Calculated properties

formula; symmetry; theory; bulk modulus [GPa]
ZnH3CPO4; R-3; r²SCAN; 33